{"compound": "amorphous Ga-Zn oxide (Ga:Zn = 1:2)", "system": "Zn atom (neighbours O at 1.94, 2.00, 2.05, 2.19 and 2.25 Å; nearest metal Ga at 2.75 Å; 4.49 Å from the defect) at an O vacancy (charge +1; the missing O was bonded to 2 Ga and 1 Zn; nearest metals Zn at 1.4 Å, Ga at 2.1 Å, Ga at 2.5 Å, Ga at 2.7 Å and Ga at 3.3 Å)", "method": "LAK on r2SCAN geometries", "remark": "not checked against measurements; a learned potential made the glass; the isotropic part lacks core polarization; this form is never the stable one in HSE06", "isotropic ⁶⁷Zn hyperfine coupling [MHz]": 10.9, "principal ⁶⁷Zn hyperfine value (smallest in size) [MHz]": 10.1, "principal ⁶⁷Zn hyperfine value (middle in size) [MHz]": 10.5, "principal ⁶⁷Zn hyperfine value (largest in size) [MHz]": 12.1}
{"compound": "a-GaZnO (Ga:Zn = 1:1)", "system": "Zn atom (neighbours O at 1.92, 1.98, 1.99 and 1.99 Å; nearest metal Zn at 2.97 Å; 4.12 Å from the defect) at an O vacancy holding one H (charge 0; as H on metal; the missing O was bonded to 2 Ga and 1 Zn; nearest metals Ga at 1.9 Å, Ga at 2.0 Å, Zn at 3.4 Å, Ga at 3.7 Å and Ga at 3.7 Å)", "method": "r²SCAN", "remark": "not checked against measurements; a learned potential made the glass; the isotropic part lacks core polarization; this form is never the stable one in HSE06", "isotropic ⁶⁷Zn hyperfine coupling [MHz]": 9.4, "principal ⁶⁷Zn hyperfine value (smallest in size) [MHz]": 9.0, "principal ⁶⁷Zn hyperfine value (middle in size) [MHz]": 9.3, "principal ⁶⁷Zn hyperfine value (largest in size) [MHz]": 9.9}
{"compound": "amorphous In-Ga-Zn oxide (In:Ga:Zn = 4:2:3)", "system": "Zn atom (neighbours O at 1.91, 1.95 and 2.09 Å; H at 1.68 Å; nearest metal In at 3.03 Å; 1.68 Å from the defect) at an O vacancy holding one H (charge 0; as H on metal; the missing O was bonded to 1 In, 1 Ga and 2 Zn; nearest metals Zn at 1.8 Å, Ga at 1.9 Å, Zn at 2.1 Å, In at 2.6 Å and Zn at 3.3 Å)", "method": "LAK on r2SCAN geometries", "remark": "not checked against measurements; a learned potential made the glass; it may ionize in a larger cell; the isotropic part lacks core polarization; this form is never the stable one in HSE06", "isotropic ⁶⁷Zn hyperfine coupling [MHz]": 7.3, "principal ⁶⁷Zn hyperfine value (smallest in size) [MHz]": 5.1, "principal ⁶⁷Zn hyperfine value (middle in size) [MHz]": 6.1, "principal ⁶⁷Zn hyperfine value (largest in size) [MHz]": 10.8}
{"compound": "a-GaZnO (Ga:Zn = 2:1)", "system": "Zn atom (neighbours O at 1.88, 1.93 and 1.94 Å; nearest metal Ga at 2.84 Å; 2.52 Å from the defect) at an O vacancy (charge +1; the missing O was bonded to 2 Ga and 1 Zn; nearest metals Ga at 1.9 Å, Zn at 2.5 Å, Zn at 2.9 Å, Ga at 3.2 Å and Ga at 3.5 Å)", "method": "r²SCAN", "remark": "not checked against measurements; a learned potential made the glass; the isotropic part lacks core polarization; this form is never the stable one in HSE06", "isotropic ⁶⁷Zn hyperfine coupling [MHz]": 25.3, "principal ⁶⁷Zn hyperfine value (smallest in size) [MHz]": 22.2, "principal ⁶⁷Zn hyperfine value (middle in size) [MHz]": 23.3, "principal ⁶⁷Zn hyperfine value (largest in size) [MHz]": 30.5}
{"compound": "InGaZnO4 (amorphous, low density, 5.53 g/cm³)", "system": "Zn atom (neighbours O at 1.93, 2.02, 2.02 and 2.27 Å; H at 1.88 Å; nearest metal Zn at 2.96 Å; 1.88 Å from the defect) at an O vacancy with one H 2.3 Å away (charge 0; as H on metal; the missing O was bonded to 1 Ga and 2 Zn; the metals nearest to the vacant site are Ga at 1.6 Å, Zn at 2.0 Å, Zn at 2.7 Å, Ga at 3.0 Å and Ga at 3.7 Å)", "method": "r²SCAN", "remark": "not checked against measurements; a learned potential made the glass; the structure isn't a minimum in HSE06; it may ionize in a larger cell; the isotropic part lacks core polarization; this form is never the stable one in HSE06", "isotropic ⁶⁷Zn hyperfine coupling [MHz]": 15.8, "principal ⁶⁷Zn hyperfine value (smallest in size) [MHz]": 11.2, "principal ⁶⁷Zn hyperfine value (middle in size) [MHz]": 14.4, "principal ⁶⁷Zn hyperfine value (largest in size) [MHz]": 21.7}